We ran HSE06 on r²SCAN geometries on an O atom (neighbours Ga at 1.83 Å (which has 5 O), Ga at 1.92 Å (5 O), Ga at 1.96 Å (5 O); 2.17 Å from the defect) at an O vacancy holding one H (charge +1; as H on metal; the missing O was bonded to 3 Ga; nearest metals Ga at 1.6 Å, Ga at 2.8 Å, Ga at 3.0 Å, Ga at 3.1 Å and Ga at 3.3 Å) in amorphous Ga2O3 (remark: such values missed their lab check; a learned potential made the glass) and found that its ¹⁷O quadrupolar coupling constant C_Q is 2.66 MHz and its electric field gradient asymmetry parameter is 0.89.
We ran harmonic transition-state theory on rev-vdW-DF2 on the reaction HCOOH* → CHOH* + O* on Ru(0001) precovered with 1.9 (Cp) per nm² (1.59 nm² cell) (remark: this method missed its lab check on clean surfaces' barriers; any barrier to entering the layer is left out) and found that its base-10 logarithm of the reaction probability per incident gas molecule at 300 °C, if not blocked by the layer is -4.2.
When Al-doped ZnTe (F-43m, 5.6×10²⁰ cm⁻³, 3.12% of Zn sites substituted) (periodically repeated neutral impurity, at the pure host's r2SCAN+rVV10 lattice constants, SOC not included) is calculated with DFT-r2SCAN (remark: the same calculation in HSE06 missed its lab check), the rigid-band blue shift of the absorption edge of the undoped host at the same electron density is 0.631 eV, the electron optical mass (pristine host, rigid-band model, same carrier concentration) is 0.251 m_e and the bare plasma frequency ωp of the pristine host under rigid-band n-type doping to the same carrier density is 1.75 eV.
We ran r²SCAN+rVV10 on the reaction W-O + H2S → W-SH + H-O of one molecule with one W-O bond in a-WO3 (lowest value found among bonds of this type) (remark: this method missed its lab check on reaction energies; a learned potential made the glass; its cells are open ones, with large voids; the search is unsure in glasses with a metal; the attacked bond doesn't fully break) and found that its reaction energy relative to the gas-phase molecule and the pristine glass (negative = exothermic) is -1.06 eV.
We ran binary-encounter-Bethe (BEB) theory on G0W0 levels//ωB97X-D3(BJ) on gaseous MgMe (name: methylmagnesium) (remark: not checked against measurements) and found that its ⟨σ_ion v⟩ for Maxwellian electrons at kT_e = 2 eV is 1.1e-15 m³/s, its ⟨σ_ion v⟩ for Maxwellian electrons at kT_e = 3 eV is 5.3e-15 m³/s, its ⟨σ_ion v⟩ for Maxwellian electrons at kT_e = 5 eV is 2.2e-14 m³/s and its ⟨σ_ion v⟩ for Maxwellian electrons at kT_e = 10 eV is 7.7e-14 m³/s.
We ran PBEsol on rescaled r²SCAN geometries on F bound to the Mo vacancy in MoSi2 [I4/mmm] (F adjacent to 1 Si, relative to the defect-free crystal and gas-phase F2, pure Mo as reservoir for the removed Mo) (remark: not checked against measurements; vacancy energies converge slowly with the cell's size in this crystal) and found that its solution energy without ZPE correction is 2.12 eV and its dissolution energy with r2SCAN zero-point correction is 2.15 eV.
We ran ωB97X-D3(BJ) on the transition state of the gas-phase ligand exchange B(CH3)3 + SiCl(CH3)3 → BCl(CH3)2 + Si(CH3)4 (singlet path) and found that its r(B–C) for the bond being broken is 1.65 angstrom, its MBO of the breaking B–C bond is 0.94, its r(Si–Cl) for the bond being broken is 2.85 angstrom, its MBO of the breaking Si–Cl bond is 0.30, its forming B–Cl bond length is 2.02 angstrom and its B–Cl Mayer bond order (forming bond) is 0.80.
We ran DFT (LDA) on polar orthorhombic (Pca21) HfO2 with N on 3.12% of the anion sites and compensating vacancies on 1.56% of the O sites ((001) film at -2% biaxial strain, Hf32O61N2 cell, uniform polarization reversal through the tetragonal structure) (remark: the same calculation in r2SCAN+rVV10 missed its lab check; real films switch at far lower fields) and found that its Ec,int from the path's maximum slope, forward direction is 16.0 MV/cm and its intrinsic coercive field from the maximum slope of the switching path, backward is 12.8 MV/cm.